monoclinic Ge2HfO8Zr (Cm); SevenNet-0+D3(BJ) (machine-learned potential) (remark: without LO-TO splitting); highest zone-center phonon frequency: 764 cm-1
Sr3PtO4 (I4/mmm); WC (remark: doubtful: it includes the strain energy of another functional's geometry); formation energy: -2.20 eV/atom
orthorhombic Cs2O5P2S (Imm2); r2SCAN meta-GGA; volume: 23.8 Å³/atom
BiAsO4 (I41/a); PET-OMAD-S (machine-learned potential) (remark: without LO-TO splitting); highest zone-center phonon frequency: 759 cm-1